First-principles data

* aqueous cleavage of the Si-O bond of Si((CH2)3NH2)(OH)2-OSiH3 (a cluster model of a low-k film or a silane's monolayer) by water (helped by H3PO4), 3 additional explicit H₂O, etchant at 1 mol L⁻¹, associative reaction path: LC-ωPBE-D3(BJ)/SMD//B3LYP-D4 (remark: this method missed its lab check; in ωB97M-V/SMD it lies below a neighboring minimum, so is no barrier from that side) Gibbs energy of the first transition state relative to the separated reactants (Si-O forms and H transfer, 25 °C) 30.8 kJ/mol
* Ga–N bond cleavage in GaCl₂(H₂O)-NH₂ (a cluster model of GaN) by HCl in aqueous solution, via initial addition of the incoming ligand to the metal, 1 M etchant as a preformed complex, 3 added explicit waters: PBE0-D3(BJ)/SMD//B3LYP-D4 (remark: this method missed its lab check; includes the metal's uptake of water; the metal may hold too few waters) Gibbs energy of the first transition state relative to the separated reactants (Ga-Cl forms, 25 °C) 20.3 kJ/mol, Gibbs energy of the second transition state relative to the separated reactants (Ga-N breaks and H transfer, 25 °C) 31.3 kJ/mol
* H₃PO₄-mediated Si–N bond cleavage in the SiF₃-NHSiH₃ cluster model of SiN_x in water, 2 additional explicit H₂O, etchant at 1 mol L⁻¹, associative reaction path: ωB97M-V/C-PCM//B3LYP-D4 (remark: this method missed its lab check; in ωB97M-V/SMD it lies below a neighboring minimum, so is no barrier from that side) Gibbs energy of the first transition state relative to the separated reactants (Si-O forms, 25 °C) 31.7 kJ/mol
* Si-N cleavage reaction in silicon nitride wet etching by aqueous H₂PO₄⁻ (model cluster Si(NH₂)F₂-N(SiH₃)₂), 3 additional explicit H₂O, etchant at 1 mol L⁻¹, associative reaction path: r2SCAN-D4/SMD//B3LYP-D4 (remark: this method missed its lab check; no saddle was found, so a constrained structure stands in for it) Gibbs energy of the first transition state relative to the separated reactants (Si-O forms, 25 °C) 26.6 kJ/mol
* Ga–N bond cleavage in GaCl₂(H₂O)-NH₂ (a cluster model of GaN) by HBr in aqueous solution, via initial addition of the incoming ligand to the metal, 1 M etchant as a preformed complex, 3 added explicit waters: r2SCAN-D4/SMD//B3LYP-D4 (remark: this method missed its lab check; includes the metal's uptake of water; the metal may hold too few waters) Gibbs energy of the first transition state relative to the separated reactants (Ga-Br forms, 25 °C) 16.6 kJ/mol
* reaction Si(OH)₃-Si(SiH₃)₃ + H2O (Si-Si cleavage, aqueous, Si cluster model), associative mechanism, in pure water, 3 extra water molecules treated explicitly: r2SCAN-D4/SMD//B3LYP-D4 (remark: this method missed its lab check; in ωB97M-V/SMD it lies below a neighboring minimum, so is no barrier from that side) Gibbs energy of the first transition state relative to the separated reactants (Si-O forms, 25 °C) 58.2 kJ/mol
* the aqueous oxidation of the Si-Si bond of SiH2F-SiH3 (a cluster model of silicon) by peracetic acid with HF, 3 further explicit waters, etchant at 1 mol/L, its parts already together, multistep oxidation: ωB97M-V/SMD//B3LYP-D4 (remark: this method missed its lab check; in ωB97M-V/SMD it lies below a neighboring minimum, so is no barrier from that side) Gibbs energy of the first transition state relative to the separated reactants (Si-O forms and H transfer, 25 °C) 30.3 kJ/mol
* wet-etch step in which aqueous Cl⁻ breaks the Ti-O bond of the TiO₂ cluster model Ti(OH)₃-OTi(OH)₃, 3 additional explicit waters, etchant concentration 1 mol/L, via initial coordination of the entering group to the metal: ωB97M-V/C-PCM//B3LYP-D4 (remark: this method missed its lab check; includes the metal's uptake of water; the metal may hold too few waters; forms with a further bridge, which can be much lower, were left out) Gibbs energy of the first transition state relative to the separated reactants (Ti-Cl forms, 25 °C) 51.7 kJ/mol, Gibbs energy of the intermediate relative to the separated reactants (with the bond whole and a new group other than water on the metal, 25 °C) 25.6 kJ/mol, Gibbs energy of the second transition state relative to the separated reactants (Ti-O breaks, 25 °C) 51.6 kJ/mol, Gibbs energy of the product complex relative to the separated reactants (25 °C) 37.4 kJ/mol
* H₃O⁺-assisted hydrolysis of InCl₂(H₂O)–PH₂ (a cluster mimicking InP) at the In–P bond in water, explicit solvation by 3 extra waters, 1 molar etchant, hydrolytic mechanism: ωB97M-V/C-PCM//B3LYP-D4 (remark: this method missed its lab check; includes the metal's uptake of water; the metal may hold too few waters) Gibbs energy of the first transition state relative to the separated reactants (2 H transfers, 25 °C) 59.7 kJ/mol
* oxidative attack of H₂O₂ on the In–As bond of the In(OH)₂(H₂O)–AsH₂ cluster model of InAs in water, multistep oxidation, 1 extra explicit water, 1 M etchant: ωB97M-V/C-PCM//B3LYP-D4 (remark: this method missed its lab check; probably too high, as this functional overestimates saddles with a long O-O bond; includes the metal's uptake of water; the metal may hold too few waters) Gibbs energy of the first transition state relative to the separated reactants (As-O forms and O-O breaks, 25 °C) 118.1 kJ/mol
* OH⁻/N(CH₃)₄⁺ etching of the Ge-H bond of the GeH₂(SiH₃)-H cluster (model for SiGe) in water, 3 extra explicit H2O, [preassociated etchant] = 1 M, direct route, no adduct: ωB97M-V/C-PCM//B3LYP-D4 (remark: this method missed its lab check; no saddle was found, so a constrained structure stands in for it) Gibbs energy of the first transition state relative to the separated reactants (Ge-O forms and Ge-H breaks, 25 °C) 126.3 kJ/mol
* the aqueous cleavage of the Si-O bond of SiF3-OSiH3 (a cluster model of SiO2) by HF, 4 further explicit waters, etchant at 1 mol/L, associative path: LC-ωPBE-D3(BJ)/SMD//B3LYP-D4 (remark: this method missed its lab check; no saddle was found, so a constrained structure stands in for it) Gibbs energy of the first transition state relative to the separated reactants (Si-F forms and H transfer, 25 °C) 27.2 kJ/mol
* cleavage of the Si–Si bond in the Si cluster model Si(SiH₃)F₂-SiH₃ by aqueous F⁻, 1 further explicit water, etchant at 1 mol/L, associative path: LC-ωPBE-D3(BJ)/SMD//B3LYP-D4 (remark: this method missed its lab check; no saddle was found, so a constrained structure stands in for it; in ωB97M-V/SMD it lies below a neighboring minimum, so is no barrier from that side; with so few waters the separated reactants lie too high, so the etchant seems too reactive) Gibbs energy of the first transition state relative to the separated reactants (Si-F forms, 25 °C) 29.5 kJ/mol, Gibbs energy of the second transition state relative to the separated reactants (Si-Si breaks, 25 °C) 27.1 kJ/mol
* Ge–Si scission in SiGe by F⁻(aq) with NH₄⁺(aq) (cluster model: GeH(SiH₃)(OH)-SiH₃), 3 extra explicit H2O, [preassociated etchant] = 1 M, direct route, no adduct: ωB97M-V/SMD//B3LYP-D4 (remark: this method missed its lab check; no saddle was found, so a constrained structure stands in for it) Gibbs energy of the first transition state relative to the separated reactants (Ge-F forms and Ge-Si breaks, 25 °C) 135.3 kJ/mol
* the aqueous cleavage of the Ge-Ge bond of GeH(OH)2-GeH3 (a cluster model of germanium) by NH2O⁻, 3 further explicit waters, etchant at 1 mol/L, associative path: ωB97M-V/SMD//B3LYP-D4 (remark: this method missed its lab check; no saddle was found, so a constrained structure stands in for it) Gibbs energy of the first transition state relative to the separated reactants (Ge-O forms, 25 °C) 21.9 kJ/mol
* aqueous hydrolysis of the silicon–nitrogen bond by H2O in silicon nitride modeled as the SiF₃-NHSi(NH₂)₃ cluster, associative mechanism, in pure water, 3 extra water molecules treated explicitly: LC-ωPBE-D3(BJ)/SMD//B3LYP-D4 (remark: this method missed its lab check; the vibrations don't confirm a saddle) Gibbs energy of the first transition state relative to the separated reactants (Si-O forms, 25 °C) 22.3 kJ/mol
* HF₂⁻ cleavage of Si-C in SiF₃-CH₂OH(aq), a cluster model of a low-κ film as made or after plasma, 3 additional explicit H₂O, etchant at 1 mol L⁻¹, associative reaction path: LC-ωPBE-D3(BJ)/SMD//B3LYP-D4 (remark: this method missed its lab check; no saddle was found, so a constrained structure stands in for it; in ωB97M-V/SMD it lies below a neighboring minimum, so is no barrier from that side) Gibbs energy of the first transition state relative to the separated reactants (Si-F forms, 25 °C) 25.5 kJ/mol
* the aqueous cleavage of the Si-N bond of Si(NHSiH3)(NH2)2-NHSiH3 (a cluster model of silicon nitride) by HO2⁻ (keeping its O-O bond), 3 further explicit waters, etchant at 1 mol/L, associative path: r2SCAN-D4/SMD//B3LYP-D4 (remark: this method missed its lab check; in ωB97M-V/SMD it lies below a neighboring minimum, so is no barrier from that side) Gibbs energy of the first transition state relative to the separated reactants (Si-O forms, 25 °C) 34.9 kJ/mol
* Al–N bond cleavage in AlCl₂(H₂O)-NHAl(OH)₂(H₂O) (a cluster model of AlN) by HCl in aqueous solution, via initial addition of the incoming ligand to the metal, 1 M etchant as a preformed complex, 3 added explicit waters: LC-ωPBE-D3(BJ)/SMD//B3LYP-D4 (remark: this method missed its lab check; includes the metal's uptake of water; the metal may hold too few waters; forms with a further bridge, which can be much lower, were left out) Gibbs energy of the first transition state relative to the separated reactants (Al-Cl forms, 25 °C) -7.2 kJ/mol, Gibbs energy of the intermediate relative to the separated reactants (with the bond whole and a new group other than water on the metal, 25 °C) -16.6 kJ/mol, Gibbs energy of the second transition state relative to the separated reactants (Al-N breaks, 25 °C) 42.9 kJ/mol, Gibbs energy of the product complex relative to the separated reactants (25 °C) -70.7 kJ/mol
* aqueous Si–C hydrolysis by H2O in SiC or SiCO modeled as a Si(OH)₃-CH₂SiH₃ cluster, associative mechanism, in pure water, 6 extra water molecules treated explicitly: ωB97M-V/C-PCM//B3LYP-D4 (remark: this method missed its lab check; in ωB97M-V/SMD it lies below a neighboring minimum, so is no barrier from that side) Gibbs energy of the first transition state relative to the separated reactants (Si-O forms, 25 °C) 60.3 kJ/mol
* Ge(GeH₃)(OH)₂-GeH₃ + HF reaction in water (Ge-Ge cleavage, Ge cluster model), 4 additional explicit H₂O, etchant at 1 mol L⁻¹, associative reaction path: ωB97M-V/SMD//B3LYP-D4 (remark: this method missed its lab check; in ωB97M-V/SMD it lies below a neighboring minimum, so is no barrier from that side) Gibbs energy of the first transition state relative to the separated reactants (Ge-F forms and 2 H transfers, 25 °C) 50.7 kJ/mol, Gibbs energy of the third transition state relative to the separated reactants (H transfer, 25 °C) 118.1 kJ/mol